Formula & Space group & Method & Result \\
\hline
Mn$_4$Co$_8$Ga$_3$Si & #166 & DFT-r2SCAN & ρλ along the worst axis 21.0 ×10⁻¹⁶ Ω m²; spin polarization P of the electric current 62 % \\
Mn$_2$Pd$_3$In & #65 & DFT-r2SCAN & ρλ along the worst axis 41.8 ×10⁻¹⁶ Ω m² \\
BaCu$_3$Ge$_2$ & #12 & DFT-r2SCAN & ρλ along the worst axis 46.9 ×10⁻¹⁶ Ω m² \\
SrScPt$_2$ & #166 & DFT-r2SCAN & ρλ along the worst axis 22.0 ×10⁻¹⁶ Ω m² \\
Y$_4$Bi$_3$Te & #139 & r2SCAN+rVV10 & ρλ along the worst axis 34.5 ×10⁻¹⁶ Ω m² \\
ZrCuSi & #129 & DFT-r2SCAN & ρλ along the worst axis 13.9 ×10⁻¹⁶ Ω m² \\
Y3Ru2Sn7 & Cmmm & DFT-r2SCAN & ρλ along the worst axis 35.4 ×10⁻¹⁶ Ω m² \\
TiFe4Al8 & I4/mmm & DFT-r2SCAN & ρλ along the worst axis 29.9 ×10⁻¹⁶ Ω m²; spin polarization P of the electric current 37 % \\